When interstitial Mg in rhombohedral Bi2Se3 [R-3m] is calculated with DD-RSH-CAM, the r_min(Mg–Se), charge state q = +2 is 2.72 Å.